CGe13Si2 [P3m1], +2% biaxial strain in the (0001) plane by r2SCAN meta-GGA => density of states within about 0.4 eV of the Fermi level 0.062 states/eV per atom, energy relative to the unstrained cell 9.544 meV/atom, mean in-plane stress, positive in tension 3.613 GPa
Sc5GaN6 [C2/m], +3% biaxial strain in the (001) plane by HSE06 hybrid DFT => longest distance from Sc to its first shell of neighbours 2.295 Å, strain normal to the (001) plane -1.226 %
V5ZnC2 [Immm] by PET-OMat-S (machine-learned potential) => formation energy -0.3 eV/atom
Ru2RhAl3 [P4/mmm] by r²SCAN+rVV10 => density of states within about 0.2 eV of the Fermi level 0.577 states/eV per atom